Simulation summary

At the r2SCAN level, interstitial Cl (Clᵢ) in Ge3 Ni5 (space group C2/c, monoclinic) (remark: with the framework broken) shows a binding energy (BE) of one additional Cl atom of -2.55 eV.

According to r2SCAN, interstitial Cl in BaPtSi2 (space group Pmmn) has a binding energy (BE) of one additional Cl atom of 0.51 eV, a lattice volume expansion due to a single chlorine interstitial of 26.6 Å^3 and a change in total cell magnetisation on addition of one chlorine atom of 0.00 μB.

At the r2SCAN level, interstitial Cl (Clᵢ) in B18 Ba2 Sr1 (space group P4/mmm, tetragonal) shows a binding energy (BE) of one additional Cl atom of -4.37 eV, a lattice volume expansion due to a single chlorine interstitial of 26.0 Å^3 and a change in total cell magnetisation on addition of one chlorine atom of 0.00 μB.

According to r2SCAN, interstitial Cl in ZrAl4C4 (space group P-3m1) has a binding energy (BE) of one additional Cl atom of -3.73 eV, a lattice volume expansion due to a single chlorine interstitial of 22.2 Å^3 and a change in total cell magnetisation on addition of one chlorine atom of 0.00 μB.

According to r2SCAN, interstitial Cl in Ni5Si2 (space group Cccm) (remark: with the framework broken) has a binding energy (BE) of one additional Cl atom of -2.97 eV.

At the r²SCAN+rVV10 level, interstitial Cl (Clᵢ) in ordered Mg₀.₂₅Hg₀.₇₅Te (space group P-43m, cubic) shows a binding energy (BE) of one additional Cl atom of -0.02 eV, a lattice volume expansion due to a single chlorine interstitial of 15.1 Å^3 and a change in total cell magnetisation on addition of one chlorine atom of 1 μB.

According to r2SCAN, interstitial Cl (Clᵢ) in B3 Pd7 (space group P6₃mc, hexagonal) (remark: with one B atom pushed out of its site, with the framework broken) has a binding energy (BE) of one additional Cl atom of -2.70 eV.

According to r2SCAN, interstitial Cl (Clᵢ) in B2 Rh2 Sr1 (space group Fddd, orthorhombic) has a binding energy (BE) of one additional Cl atom of -2.20 eV, a lattice volume expansion due to a single chlorine interstitial of 17.6 Å^3 and a change in total cell magnetisation on addition of one chlorine atom of 0.00 μB.

According to r2SCAN, interstitial Cl in Rh7B3 (space group P63mc) (remark: with the framework broken) has a binding energy (BE) of one additional Cl atom of -3.38 eV.

According to r2SCAN, interstitial Cl (Clᵢ) in ordered Ba₀.₅Sr₀.₅O (space group R-3m, rhombohedral) (remark: with one O atom pushed out of its site, with the framework broken) has a binding energy (BE) of one additional Cl atom of -1.05 eV.

According to r2SCAN, interstitial Cl (Clᵢ) in Mo1 Pt3 Si4 (space group Pnma, orthorhombic) (remark: with the framework broken) has a binding energy (BE) of one additional Cl atom of -5.06 eV.

At the r2SCAN level, interstitial Cl (Clᵢ) in rock-salt InAs (remark: with one As atom pushed out of its site, with the framework broken) shows a binding energy (BE) of one additional Cl atom of 1.47 eV.

At the r2SCAN level, interstitial Cl in InIr2O6 (space group P21/m) (remark: may include the filling of a band) shows a binding energy (BE) of one additional Cl atom of -3.44 eV.

According to r2SCAN, interstitial Cl (Clᵢ) in Pt7 Ti3 (space group C2/m, monoclinic) has a binding energy (BE) of one additional Cl atom of -3.92 eV, a lattice volume expansion due to a single chlorine interstitial of 21.8 Å^3 and a change in total cell magnetisation on addition of one chlorine atom of 2.09 μB.

According to r2SCAN, interstitial Cl (Clᵢ) in La2 O4 Zn1 (space group Pnma, orthorhombic) (remark: with the framework broken) has a binding energy (BE) of one additional Cl atom of -0.05 eV.

At the r2SCAN level, interstitial Cl (Clᵢ) in Ge5 Pt2 (space group C2/c, monoclinic) (remark: with the framework broken) shows a binding energy (BE) of one additional Cl atom of -0.82 eV.